According to r²SCAN, BeSe (space group F-43m) (in tension along [110], other stresses relaxed) has a true tensile stress (at 15% tensile strain) of 13.5 GPa, a true tensile stress (at 17.5% tensile strain) of 14.4 GPa, a true tensile stress (at 20% tensile strain) of 15.0 GPa, a true tensile stress (at 22.5% tensile strain) of 15.4 GPa, a true tensile stress (at 25% tensile strain) of 15.5 GPa and a true tensile stress (at 27.5% tensile strain) of 15.5 GPa.

According to r2SCAN+rVV10, boron nitride (BN) (space group P63/mmc, No. 194) (layered hexagonal structure, in tension along [2-1-10], other stresses relaxed) (remark: past the first instability in r2SCAN+rVV10) has a true tensile stress (at 25% tensile strain) of 111.5 GPa, a true tensile stress (at 27.5% tensile strain) of 113.8 GPa, a true tensile stress (at 30% tensile strain) of 115.1 GPa, a true tensile stress (at 32.5% tensile strain) of 116.2 GPa, a true tensile stress (at 35% tensile strain) of 116.6 GPa and a true tensile stress (at 37.5% tensile strain) of 116.8 GPa.

According to GGA-PBEsol, niobium trialuminide (NbAl3) (space group I4/mmm, No. 139) (D022 structure, under a constant hydrostatic tension of 2 GPa, in tension along [100], other stresses relaxed, stress and strain counted from the hydrostatic state) has a true tensile stress (at 1% tensile strain) of 2.05 GPa, a true tensile stress (at 2.5% tensile strain) of 5.06 GPa, a true tensile stress (at 5% tensile strain) of 9.78 GPa, a true tensile stress (at 7.5% tensile strain) of 14.0 GPa, a true tensile stress (at 10% tensile strain) of 17.6 GPa and a true tensile stress (at 12.5% tensile strain) of 20.2 GPa.

At the r²SCAN level, an ordered alloy formed by replacing 1 out of every 16 Ge atoms with O in germanium (Ge) (space group Fd-3m, No. 227) (neutral Ge15O cell of symmetry Imm2, in tension along [111], other stresses relaxed) (remark: the cell distorts with no load, and only one orientation of that was followed) shows a true tensile stress (at 1% tensile strain) of 1.18 GPa, a true tensile stress (at 2.5% tensile strain) of 2.82 GPa, a true tensile stress (at 5% tensile strain) of 5.29 GPa, a true tensile stress (at 7.5% tensile strain) of 7.48 GPa, a true tensile stress (at 10% tensile strain) of 9.03 GPa and a true tensile stress (at 12.5% tensile strain) of 10.2 GPa.